DFT results

| Formula | Space group | Method | Remark | Result |
|---|---|---|---|---|
| Al₁₃Ce₃Fe₂ | #115 | r2SCAN meta-GGA | the magnetic order is undecided | largest atomic moment 1.94 μB; magnetisation 0.03 T; size of the spin polarisation at Fermi level 38 % |
| F₆MnPd₂ | #3 | r2SCAN+U | - | largest atomic moment 4.19 μB; magnetisation 0.00 T; lead of parallel spins over the best other order -76 meV per magnetic atom |
| FeLiO₅P | #67 | r2SCAN+U | the magnetic order is undecided | largest atomic moment 3.19 μB; magnetisation 0.55 T; size of the spin polarisation at Fermi level 100 %; lead of parallel spins over the best other order 0.0 meV per magnetic atom |
| RbFe2F6 | Fmmm | r2SCAN+U | - | largest atomic moment 3.83 μB; magnetisation 0.00 T; size of the spin polarisation at Fermi level 0.0 % |
| B₂O₈V₃ | #160 | DFT (PBE) | - | largest atomic moment 0.17 μB; magnetisation 0.00 T; size of the spin polarisation at Fermi level 0.0 %; lead of parallel spins over the best other order -1 meV per magnetic atom |
| CrF₅Zn | #15 | r2SCAN meta-GGA | - | largest atomic moment 2.38 μB; magnetisation 0.00 T; lead of parallel spins over the best other order -1 meV per magnetic atom |
| VAuAl | P63/mmc | r2SCAN meta-GGA | - | largest atomic moment 2.32 μB; magnetisation 0.00 T; size of the spin polarisation at Fermi level 0.0 %; lead of parallel spins over the best other order -114 meV per magnetic atom |
| BaO₆Ru₂ | #225 | r2SCAN meta-GGA | - | largest atomic moment 1.19 μB; magnetisation 0.00 T; lead of parallel spins over the best other order -195.1 meV per magnetic atom |
| Br₂Fe₃O₃ | #71 | r2SCAN+rVV10 | - | largest atomic moment 3.70 μB; magnetisation 0.00 T; size of the spin polarisation at Fermi level 0.0 %; lead of parallel spins over the best other order -110 meV per magnetic atom |
| Mn2Ni2GeSb | I-42d | r2SCAN meta-GGA | - | largest atomic moment 3.69 μB; magnetisation 0.92 T; size of the spin polarisation at Fermi level 34 %; lead of parallel spins over the best other order 166 meV per magnetic atom |
| RbKMnAl4O9 | Cm | r2SCAN+U | - | largest atomic moment 2.62 μB; magnetisation 0.00 T; lead of parallel spins over the best other order -2 meV per magnetic atom |
| AsLaYb | #129 | r2SCAN+rVV10 | - | largest atomic moment 0.30 μB; magnetisation 0.19 T; size of the spin polarisation at Fermi level 53 %; lead of parallel spins over the best other order 6 meV per magnetic atom |